Simulation summary

When Ba$_{2}$Ca$_{4}$Co$_{6}$I$_{3}$ (space group P$\bar{6}$m2, #187) is calculated with DFT-r2SCAN (remark: the magnetic order is undecided), the net magnetic moment is 0.15 μB/atom. When BaAgZn (space group P6$_{3}$/mmc, #194) is calculated with DFT-r2SCAN, the net magnetic moment is 0.00 μB/atom. We ran DFT-HSE06 on Zn$_{2}$Ga$_{2}$O$_{5}$ (space group R3m, #160) and found that its net magnetic moment is 0.00 μB/atom. When Ta$_{2}$WB$_{2}$ (space group P4/mbm, #127) is calculated with DFT-r2SCAN, the net magnetic moment is 0.00 μB/atom. We ran r2SCAN+U on BaSrNiWO$_{6}$ (space group F$\bar{4}$3m, #216) and found that its net magnetic moment is 0.00 μB/atom. We ran DFT-r2SCAN on Ni2PdSe2 (space group I4/mmm) (remark: the magnetic order is undecided) and found that its net magnetic moment is 0.00 μB/atom. We ran DFT-r2SCAN on Np$_{2}$Ir$_{3}$Ga (space group P6$_{3}$/mmc, #194) and found that its net magnetic moment is 0.00 μB/atom. We ran r2SCAN+U on terbium manganite (TbMnO$_{3}$) (space group Pnma, #62) (remark: 4f moments left out) and found that its net magnetic moment is 0.80 μB/atom.